Relaxed structures from a DFT study of Al(CH3)2Cl adsorbed on Al-terminated RuAl(100) precovered with 1.9 PF3 per nm²

They can include metastable forms and reference structures, such as a clean host or a free molecule. Learned potentials proposed many of the starting structures, and made any amorphous part.

A slab (Al49C2ClF6H6P2Ru36), relaxed in rev-vdW-DF2 with the first 48 atoms held:
102
Lattice="10.7907 0 0 -4.1503 9.9606 0 0 0 27.5" pbc="T T F"
Al 0 0 6
Al 4.15 0.83 6
Al 8.3 1.66 6
Al 1.66 2.49 6
Al 5.81 3.32 6
Al -0.83 4.15 6
Al 3.32 4.98 6
Al 7.471 5.81 6
Al 0.83 6.64 6
Al 4.98 7.471 6
Al -1.66 8.3 6
Al 2.49 9.131 6
Ru 2.075 0.415 7.496
Ru 6.225 1.245 7.496
Ru -0.415 2.075 7.496
Ru 3.735 2.905 7.496
Ru 7.886 3.735 7.496
Ru 1.245 4.565 7.496
Ru 5.395 5.395 7.496
Ru -1.245 6.225 7.496
Ru 2.905 7.056 7.496
Ru 7.055 7.886 7.496
Ru 0.415 8.716 7.496
Ru 4.565 9.546 7.496
Al 0 0 8.993
Al 4.15 0.83 8.993
Al 8.3 1.66 8.993
Al 1.66 2.49 8.993
Al 5.81 3.32 8.993
Al -0.83 4.15 8.993
Al 3.32 4.98 8.993
Al 7.471 5.81 8.993
Al 0.83 6.64 8.993
Al 4.98 7.471 8.993
Al -1.66 8.3 8.993
Al 2.49 9.131 8.993
Ru 2.075 0.415 10.489
Ru 6.225 1.245 10.489
Ru -0.415 2.075 10.489
Ru 3.735 2.905 10.489
Ru 7.886 3.735 10.489
Ru 1.245 4.565 10.489
Ru 5.395 5.395 10.489
Ru -1.245 6.225 10.489
Ru 2.905 7.056 10.489
Ru 7.055 7.886 10.489
Ru 0.415 8.716 10.489
Ru 4.565 9.546 10.489
Al -0.005 0.056 12.02
Al 4.141 0.82 11.962
Al 1.607 2.475 12.023
Al 5.853 3.335 11.982
Al 3.308 4.988 11.968
Al 7.475 5.775 11.987
Al 0.815 6.614 11.958
Al 4.974 7.474 11.966
Al -1.654 8.303 11.968
Al 2.508 9.15 11.954
Al 8.346 1.705 12.05
Al -0.85 4.092 12.058
Ru 3.756 2.91 13.411
Ru 7.057 7.878 13.423
Ru 2.075 0.408 13.53
Ru 6.215 1.273 13.492
Ru 1.228 4.528 13.538
Ru 5.395 5.391 13.504
Ru -1.273 6.214 13.515
Ru 2.899 7.061 13.459
Ru 0.419 8.712 13.461
Ru 4.593 9.572 13.523
Ru 7.866 3.758 13.655
Ru -0.382 2.057 14.044
Al 0.836 6.647 14.729
Al 2.489 9.128 14.728
Al 4.181 0.76 14.843
Al 3.301 5.049 14.841
Al 4.913 7.461 14.823
Al 5.709 3.336 14.938
Al 7.405 5.911 14.931
Al -1.583 8.298 14.864
Al 8.145 1.619 14.972
Al 1.903 2.494 14.958
Al -0.855 4.304 15.042
Al 6.712 9.759 14.981
F 4.245 0.912 16.641
F 3.33 4.943 16.632
F 5.061 7.495 16.639
F -1.644 8.211 16.641
Al -0.457 2.279 16.653
P 3.831 2.913 16.732
P 7.013 7.826 16.749
H -1.261 5.269 17.078
C -0.68 4.339 17.233
Cl 8.164 1.574 17.3
H 0.331 4.646 17.545
H 1.495 0.859 17.711
C 0.699 1.531 18.068
H -1.19 3.913 18.117
F 3.866 2.922 18.351
F 6.977 7.834 18.369
H 1.185 2.334 18.645
H 0.072 0.951 18.765

A slab (Al49C2ClF6H6P2Ru36), relaxed in rev-vdW-DF2 with the first 48 atoms held:
102
Lattice="10.7907 0 0 -4.1503 9.9606 0 0 0 27.5" pbc="T T F"
Al 0 0 6
Al 4.15 0.83 6
Al 8.3 1.66 6
Al 1.66 2.49 6
Al 5.81 3.32 6
Al -0.83 4.15 6
Al 3.32 4.98 6
Al 7.471 5.81 6
Al 0.83 6.64 6
Al 4.98 7.471 6
Al -1.66 8.3 6
Al 2.49 9.131 6
Ru 2.075 0.415 7.496
Ru 6.225 1.245 7.496
Ru -0.415 2.075 7.496
Ru 3.735 2.905 7.496
Ru 7.886 3.735 7.496
Ru 1.245 4.565 7.496
Ru 5.395 5.395 7.496
Ru -1.245 6.225 7.496
Ru 2.905 7.056 7.496
Ru 7.055 7.886 7.496
Ru 0.415 8.716 7.496
Ru 4.565 9.546 7.496
Al 0 0 8.993
Al 4.15 0.83 8.993
Al 8.3 1.66 8.993
Al 1.66 2.49 8.993
Al 5.81 3.32 8.993
Al -0.83 4.15 8.993
Al 3.32 4.98 8.993
Al 7.471 5.81 8.993
Al 0.83 6.64 8.993
Al 4.98 7.471 8.993
Al -1.66 8.3 8.993
Al 2.49 9.131 8.993
Ru 2.075 0.415 10.489
Ru 6.225 1.245 10.489
Ru -0.415 2.075 10.489
Ru 3.735 2.905 10.489
Ru 7.886 3.735 10.489
Ru 1.245 4.565 10.489
Ru 5.395 5.395 10.489
Ru -1.245 6.225 10.489
Ru 2.905 7.056 10.489
Ru 7.055 7.886 10.489
Ru 0.415 8.716 10.489
Ru 4.565 9.546 10.489
Al 8.27 1.632 12
Al 1.678 2.477 11.972
Al 5.799 3.282 12.001
Al -0.845 4.148 11.958
Al 3.309 4.976 11.97
Al 7.476 5.796 11.959
Al 0.84 6.681 11.979
Al 4.965 7.488 11.966
Al -1.63 8.328 11.983
Al 2.462 9.166 12.046
Al -4.145 9.951 11.977
Al 4.192 0.817 12.05
Ru -0.423 2.063 13.439
Ru 5.384 5.39 13.432
Ru 2.083 0.433 13.522
Ru 7.879 3.716 13.513
Ru 1.234 4.535 13.468
Ru -1.237 6.234 13.455
Ru 2.925 7.064 13.503
Ru 7.025 7.862 13.472
Ru 3.712 2.927 13.554
Ru 4.593 9.533 13.564
Ru 6.258 1.294 13.665
Ru 0.44 8.771 13.88
Al 0.85 6.548 14.745
Al -0.847 4.213 14.821
Al 7.53 5.81 14.815
Al -1.771 8.257 14.758
Al 1.541 2.479 14.905
Al 5.795 3.452 14.939
Al 3.23 4.973 14.883
Al 5.008 7.357 14.911
Al 6.672 9.877 14.89
Al 4.106 1.019 15.001
Al 8.423 1.686 14.953
Al 2.655 9.132 14.965
Al 0.307 8.949 16.54
F -0.767 4.091 16.636
F 7.382 5.805 16.63
F 3.297 4.992 16.657
F -4.067 9.959 16.664
P -0.355 2.146 16.759
P 5.436 5.428 16.753
H 4.128 2.004 17.058
C 3.918 0.928 17.203
Cl 2.483 8.9 17.318
H 2.859 0.848 17.498
H -1.904 7.868 17.507
H -0.548 6.742 17.655
C -0.817 7.809 17.697
H 4.536 0.703 18.093
F -0.265 2.214 18.379
F 5.484 5.447 18.374
H -0.674 8.153 18.737

A slab (Al49C2ClF6H6P2Ru36), relaxed in rev-vdW-DF2 with the first 48 atoms held:
102
Lattice="10.7907 0 0 -4.1503 9.9606 0 0 0 27.5" pbc="T T F"
Al 0 0 6
Al 4.15 0.83 6
Al 8.3 1.66 6
Al 1.66 2.49 6
Al 5.81 3.32 6
Al -0.83 4.15 6
Al 3.32 4.98 6
Al 7.471 5.81 6
Al 0.83 6.64 6
Al 4.98 7.471 6
Al -1.66 8.3 6
Al 2.49 9.131 6
Ru 2.075 0.415 7.496
Ru 6.225 1.245 7.496
Ru -0.415 2.075 7.496
Ru 3.735 2.905 7.496
Ru 7.886 3.735 7.496
Ru 1.245 4.565 7.496
Ru 5.395 5.395 7.496
Ru -1.245 6.225 7.496
Ru 2.905 7.056 7.496
Ru 7.055 7.886 7.496
Ru 0.415 8.716 7.496
Ru 4.565 9.546 7.496
Al 0 0 8.993
Al 4.15 0.83 8.993
Al 8.3 1.66 8.993
Al 1.66 2.49 8.993
Al 5.81 3.32 8.993
Al -0.83 4.15 8.993
Al 3.32 4.98 8.993
Al 7.471 5.81 8.993
Al 0.83 6.64 8.993
Al 4.98 7.471 8.993
Al -1.66 8.3 8.993
Al 2.49 9.131 8.993
Ru 2.075 0.415 10.489
Ru 6.225 1.245 10.489
Ru -0.415 2.075 10.489
Ru 3.735 2.905 10.489
Ru 7.886 3.735 10.489
Ru 1.245 4.565 10.489
Ru 5.395 5.395 10.489
Ru -1.245 6.225 10.489
Ru 2.905 7.056 10.489
Ru 7.055 7.886 10.489
Ru 0.415 8.716 10.489
Ru 4.565 9.546 10.489
Al 4.134 0.792 12.004
Al 8.289 1.675 11.961
Al 1.677 2.481 11.979
Al 5.821 3.319 11.963
Al -0.818 4.189 11.993
Al 3.302 4.975 11.968
Al 7.498 5.835 11.997
Al 0.791 6.656 12.028
Al 4.983 7.485 11.965
Al -1.634 8.273 12.049
Al 2.456 9.109 11.977
Al -4.123 9.954 11.974
Ru -0.416 2.092 13.435
Ru 5.392 5.411 13.432
Ru 2.076 0.406 13.546
Ru 6.206 1.234 13.464
Ru 3.749 2.925 13.499
Ru 7.903 3.752 13.508
Ru 1.267 4.532 13.543
Ru 2.921 7.034 13.493
Ru 7.022 7.902 13.545
Ru 4.591 9.574 13.465
Ru -1.282 6.176 13.657
Ru 0.367 8.69 13.866
Al 2.58 9.148 14.734
Al 8.224 1.653 14.828
Al 5.84 3.279 14.802
Al 0.903 6.502 14.844
Al -0.028 0.126 14.889
Al 4.159 0.951 14.903
Al 1.742 2.491 14.887
Al 3.436 4.993 14.911
Al 7.335 5.785 14.939
Al 4.958 7.567 14.892
Al -0.812 4.032 14.964
Al -1.863 8.277 14.988
Al 0.163 8.574 16.521
F 8.35 1.661 16.631
F 5.824 3.463 16.633
F 1.615 2.51 16.668
F 4.949 7.556 16.655
P -0.459 2.074 16.753
P 5.415 5.335 16.759
H -2.852 8.388 17.036
C -1.789 8.136 17.206
Cl 4.453 0.756 17.272
H 1.256 6.272 17.388
H -1.766 7.083 17.527
C 1.274 7.353 17.628
H 2.335 7.65 17.638
H -1.551 8.768 18.082
F -0.495 2.107 18.375
F 5.48 5.274 18.381
H 0.889 7.421 18.662

A slab (Al49C2ClF6H6P2Ru36), relaxed in rev-vdW-DF2 with the first 48 atoms held:
102
Lattice="10.7907 0 0 -4.1503 9.9606 0 0 0 27.5" pbc="T T F"
Al 0 0 6
Al 4.15 0.83 6
Al 8.3 1.66 6
Al 1.66 2.49 6
Al 5.81 3.32 6
Al -0.83 4.15 6
Al 3.32 4.98 6
Al 7.471 5.81 6
Al 0.83 6.64 6
Al 4.98 7.471 6
Al -1.66 8.3 6
Al 2.49 9.131 6
Ru 2.075 0.415 7.496
Ru 6.225 1.245 7.496
Ru -0.415 2.075 7.496
Ru 3.735 2.905 7.496
Ru 7.886 3.735 7.496
Ru 1.245 4.565 7.496
Ru 5.395 5.395 7.496
Ru -1.245 6.225 7.496
Ru 2.905 7.056 7.496
Ru 7.055 7.886 7.496
Ru 0.415 8.716 7.496
Ru 4.565 9.546 7.496
Al 0 0 8.993
Al 4.15 0.83 8.993
Al 8.3 1.66 8.993
Al 1.66 2.49 8.993
Al 5.81 3.32 8.993
Al -0.83 4.15 8.993
Al 3.32 4.98 8.993
Al 7.471 5.81 8.993
Al 0.83 6.64 8.993
Al 4.98 7.471 8.993
Al -1.66 8.3 8.993
Al 2.49 9.131 8.993
Ru 2.075 0.415 10.489
Ru 6.225 1.245 10.489
Ru -0.415 2.075 10.489
Ru 3.735 2.905 10.489
Ru 7.886 3.735 10.489
Ru 1.245 4.565 10.489
Ru 5.395 5.395 10.489
Ru -1.245 6.225 10.489
Ru 2.905 7.056 10.489
Ru 7.055 7.886 10.489
Ru 0.415 8.716 10.489
Ru 4.565 9.546 10.489
Al 0.011 0.004 11.97
Al 4.165 0.833 11.958
Al 8.312 1.698 12.001
Al 1.642 2.503 11.972
Al 5.84 3.348 12
Al 3.316 4.99 11.977
Al 7.498 5.775 12.046
Al 0.8 6.613 11.983
Al 4.996 7.452 11.966
Al -1.67 8.259 11.979
Al 2.485 9.145 11.959
Al -0.872 4.163 12.05
Ru 3.744 2.917 13.439
Ru 4.577 9.551 13.432
Ru 2.086 0.446 13.468
Ru 6.232 1.264 13.513
Ru 1.238 4.547 13.522
Ru 2.936 7.079 13.473
Ru 7.035 7.877 13.503
Ru 0.407 8.707 13.455
Ru -0.392 2.054 13.554
Ru 5.367 5.408 13.564
Ru 7.852 3.687 13.665
Ru -1.27 6.17 13.88
Al -1.68 8.393 14.745
Al 4.167 0.768 14.82
Al 0.941 6.685 14.758
Al 2.43 9.131 14.814
Al 0.09 0.007 14.884
Al 8.316 1.529 14.939
Al 1.779 2.502 14.905
Al 3.289 5.064 14.891
Al 4.952 7.584 14.911
Al 5.688 3.295 14.953
Al -0.786 3.961 15.001
Al 7.306 5.809 14.966
Al -1.136 5.992 16.54
F 4.088 0.89 16.636
F 2.578 9.139 16.63
F 3.238 4.984 16.664
F -4.126 9.952 16.658
P 3.677 2.832 16.76
P 4.523 9.516 16.753
H -0.814 2.976 17.059
C -0.599 4.051 17.203
Cl 7.48 6.042 17.319
H 0.461 4.127 17.496
H 1.081 7.056 17.509
H -0.263 8.197 17.65
C -0.006 7.127 17.695
H -1.213 4.281 18.094
F 3.59 2.763 18.379
F 4.472 9.504 18.374
H -0.155 6.787 18.735

A slab (Al49C2ClF6H6P2Ru36), relaxed in rev-vdW-DF2 with the first 48 atoms held:
102
Lattice="10.7907 0 0 -4.1503 9.9606 0 0 0 27.5" pbc="T T F"
Al 0 0 6
Al 4.15 0.83 6
Al 8.3 1.66 6
Al 1.66 2.49 6
Al 5.81 3.32 6
Al -0.83 4.15 6
Al 3.32 4.98 6
Al 7.471 5.81 6
Al 0.83 6.64 6
Al 4.98 7.471 6
Al -1.66 8.3 6
Al 2.49 9.131 6
Ru 2.075 0.415 7.496
Ru 6.225 1.245 7.496
Ru -0.415 2.075 7.496
Ru 3.735 2.905 7.496
Ru 7.886 3.735 7.496
Ru 1.245 4.565 7.496
Ru 5.395 5.395 7.496
Ru -1.245 6.225 7.496
Ru 2.905 7.056 7.496
Ru 7.055 7.886 7.496
Ru 0.415 8.716 7.496
Ru 4.565 9.546 7.496
Al 0 0 8.993
Al 4.15 0.83 8.993
Al 8.3 1.66 8.993
Al 1.66 2.49 8.993
Al 5.81 3.32 8.993
Al -0.83 4.15 8.993
Al 3.32 4.98 8.993
Al 7.471 5.81 8.993
Al 0.83 6.64 8.993
Al 4.98 7.471 8.993
Al -1.66 8.3 8.993
Al 2.49 9.131 8.993
Ru 2.075 0.415 10.489
Ru 6.225 1.245 10.489
Ru -0.415 2.075 10.489
Ru 3.735 2.905 10.489
Ru 7.886 3.735 10.489
Ru 1.245 4.565 10.489
Ru 5.395 5.395 10.489
Ru -1.245 6.225 10.489
Ru 2.905 7.056 10.489
Ru 7.055 7.886 10.489
Ru 0.415 8.716 10.489
Ru 4.565 9.546 10.489
Al -0.006 0.056 12.019
Al 4.145 0.822 11.963
Al 1.606 2.475 12.019
Al 5.849 3.333 11.987
Al 3.311 4.986 11.967
Al 7.474 5.769 11.987
Al 0.818 6.613 11.956
Al 4.972 7.477 11.967
Al -1.655 8.308 11.963
Al 2.511 9.152 11.956
Al 8.346 1.702 12.053
Al -0.852 4.092 12.053
Ru 3.744 2.907 13.42
Ru 7.057 7.877 13.42
Ru 2.079 0.412 13.528
Ru 6.215 1.273 13.502
Ru 1.235 4.527 13.537
Ru 5.394 5.396 13.503
Ru -1.275 6.223 13.501
Ru 2.901 7.058 13.458
Ru 0.42 8.712 13.458
Ru 4.597 9.569 13.537
Ru 7.862 3.751 13.664
Ru -0.387 2.057 13.986
Al 0.838 6.647 14.724
Al 2.487 9.121 14.724
Al 3.303 5.048 14.839
Al 4.912 7.461 14.84
Al 4.178 0.758 14.851
Al 5.701 3.343 14.935
Al 7.407 5.903 14.935
Al -1.583 8.302 14.851
Al 8.146 1.608 14.99
Al 1.873 2.481 14.98
Al -0.841 4.313 14.991
Al -4.06 9.767 14.98
F 4.27 0.89 16.64
Al -0.701 2.266 16.555
F 3.334 4.925 16.638
F 5.037 7.48 16.638
F -1.671 8.166 16.64
P 3.825 2.929 16.734
P 7.07 7.793 16.734
H 7.161 1.513 17.007
H -1.135 5.258 17.011
C 8.246 1.485 17.228
C -0.685 4.269 17.228
H 0.354 4.458 17.544
H 8.473 0.457 17.553
Cl 0.672 1.351 17.948
H 8.3 2.134 18.121
H -1.253 3.965 18.125
F 3.871 2.945 18.35
F 7.073 7.744 18.35

A slab (Al49C2ClF6H6P2Ru36), relaxed in rev-vdW-DF2 with the first 48 atoms held:
102
Lattice="10.7907 0 0 -4.1503 9.9606 0 0 0 27.5" pbc="T T F"
Al 0 0 6
Al 4.15 0.83 6
Al 8.3 1.66 6
Al 1.66 2.49 6
Al 5.81 3.32 6
Al -0.83 4.15 6
Al 3.32 4.98 6
Al 7.471 5.81 6
Al 0.83 6.64 6
Al 4.98 7.471 6
Al -1.66 8.3 6
Al 2.49 9.131 6
Ru 2.075 0.415 7.496
Ru 6.225 1.245 7.496
Ru -0.415 2.075 7.496
Ru 3.735 2.905 7.496
Ru 7.886 3.735 7.496
Ru 1.245 4.565 7.496
Ru 5.395 5.395 7.496
Ru -1.245 6.225 7.496
Ru 2.905 7.056 7.496
Ru 7.055 7.886 7.496
Ru 0.415 8.716 7.496
Ru 4.565 9.546 7.496
Al 0 0 8.993
Al 4.15 0.83 8.993
Al 8.3 1.66 8.993
Al 1.66 2.49 8.993
Al 5.81 3.32 8.993
Al -0.83 4.15 8.993
Al 3.32 4.98 8.993
Al 7.471 5.81 8.993
Al 0.83 6.64 8.993
Al 4.98 7.471 8.993
Al -1.66 8.3 8.993
Al 2.49 9.131 8.993
Ru 2.075 0.415 10.489
Ru 6.225 1.245 10.489
Ru -0.415 2.075 10.489
Ru 3.735 2.905 10.489
Ru 7.886 3.735 10.489
Ru 1.245 4.565 10.489
Ru 5.395 5.395 10.489
Ru -1.245 6.225 10.489
Ru 2.905 7.056 10.489
Ru 7.055 7.886 10.489
Ru 0.415 8.716 10.489
Ru 4.565 9.546 10.489
Al 0.035 0.01 11.987
Al 8.295 1.665 11.966
Al 1.663 2.445 11.982
Al 5.799 3.297 11.954
Al -0.842 4.158 11.968
Al 3.326 4.992 11.962
Al 7.49 5.834 11.958
Al 0.824 6.695 12.023
Al 4.981 7.464 11.968
Al 2.436 9.114 12.02
Al 4.126 0.771 12.05
Al -1.614 8.341 12.058
Ru 1.248 4.545 13.412
Ru 4.573 9.547 13.423
Ru 6.212 1.209 13.523
Ru -0.411 2.077 13.505
Ru 3.705 2.904 13.492
Ru 7.878 3.739 13.459
Ru 5.4 5.392 13.461
Ru -1.217 6.255 13.538
Ru 2.911 7.058 13.529
Ru 7.055 7.916 13.515
Ru 2.047 0.424 13.655
Ru 0.445 8.692 14.044
Al 5.812 3.323 14.728
Al 7.467 5.802 14.728
Al 8.283 1.726 14.824
Al -0.901 4.141 14.841
Al 3.396 4.979 14.843
Al 10.673 0.022 14.932
Al 1.607 2.578 14.938
Al 5.012 7.4 14.864
Al 4.128 0.99 14.972
Al 0.92 6.415 14.958
Al -1.811 8.263 15.042
Al 2.704 9.142 14.981
F 8.308 1.577 16.639
F -0.792 4.156 16.632
F 3.281 4.862 16.641
F 5.069 7.491 16.641
P 1.274 4.475 16.732
Al 0.211 8.677 16.654
P 4.604 9.606 16.748
H -2.857 8.251 17.076
C -1.774 8.086 17.233
Cl 4.173 0.991 17.3
H -1.658 7.036 17.549
H 2.268 7.409 17.704
C 1.355 7.906 18.067
H -1.585 8.726 18.116
F 1.278 4.44 18.351
F 4.587 9.634 18.368
H 0.798 7.167 18.666
H 1.674 8.715 18.745

A slab (Al48F6P2Ru36), relaxed in rev-vdW-DF2 with the first 48 atoms held:
92
Lattice="10.7907 0 0 -4.1503 9.9606 0 0 0 27.5" pbc="T T F"
Al 0 0 6
Al 4.15 0.83 6
Al 8.3 1.66 6
Al 1.66 2.49 6
Al 5.81 3.32 6
Al -0.83 4.15 6
Al 3.32 4.98 6
Al 7.471 5.81 6
Al 0.83 6.64 6
Al 4.98 7.471 6
Al -1.66 8.3 6
Al 2.49 9.131 6
Ru 2.075 0.415 7.496
Ru 6.225 1.245 7.496
Ru -0.415 2.075 7.496
Ru 3.735 2.905 7.496
Ru 7.886 3.735 7.496
Ru 1.245 4.565 7.496
Ru 5.395 5.395 7.496
Ru -1.245 6.225 7.496
Ru 2.905 7.056 7.496
Ru 7.055 7.886 7.496
Ru 0.415 8.716 7.496
Ru 4.565 9.546 7.496
Al 0 0 8.993
Al 4.15 0.83 8.993
Al 8.3 1.66 8.993
Al 1.66 2.49 8.993
Al 5.81 3.32 8.993
Al -0.83 4.15 8.993
Al 3.32 4.98 8.993
Al 7.471 5.81 8.993
Al 0.83 6.64 8.993
Al 4.98 7.471 8.993
Al -1.66 8.3 8.993
Al 2.49 9.131 8.993
Ru 2.075 0.415 10.489
Ru 6.225 1.245 10.489
Ru -0.415 2.075 10.489
Ru 3.735 2.905 10.489
Ru 7.886 3.735 10.489
Ru 1.245 4.565 10.489
Ru 5.395 5.395 10.489
Ru -1.245 6.225 10.489
Ru 2.905 7.056 10.489
Ru 7.055 7.886 10.489
Ru 0.415 8.716 10.489
Ru 4.565 9.546 10.489
Al 0.025 0.008 11.991
Al 4.126 0.795 12.013
Al 8.303 1.668 11.976
Al 1.663 2.464 11.991
Al 5.797 3.301 11.962
Al -0.837 4.145 11.976
Al 3.327 4.986 11.976
Al 7.483 5.83 11.962
Al 0.827 6.667 11.991
Al 4.978 7.462 11.976
Al -1.637 8.336 12.013
Al 2.465 9.123 11.991
Ru 1.244 4.565 13.445
Ru 4.565 9.546 13.445
Ru 6.229 1.217 13.525
Ru -0.405 2.07 13.532
Ru 3.707 2.899 13.525
Ru 7.876 3.741 13.482
Ru 5.404 5.389 13.481
Ru -1.218 6.232 13.525
Ru 2.896 7.062 13.532
Ru 7.051 7.914 13.525
Ru 2.028 0.446 13.66
Ru 0.46 8.685 13.659
Al 4.161 0.847 14.83
Al 5.808 3.317 14.755
Al 7.472 5.814 14.755
Al -1.672 8.284 14.83
Al 8.29 1.726 14.854
Al -0.896 4.134 14.859
Al 3.386 4.996 14.855
Al 4.991 7.404 14.858
Al 10.657 0.001 14.972
Al 1.608 2.613 14.972
Al 0.882 6.519 14.968
Al 2.623 9.129 14.969
F 8.277 1.596 16.648
F -0.793 4.192 16.647
F 3.275 4.928 16.648
F 5.013 7.524 16.648
P 1.254 4.56 16.758
P 4.57 9.551 16.757
F 1.261 4.546 18.376
F 4.582 9.556 18.375
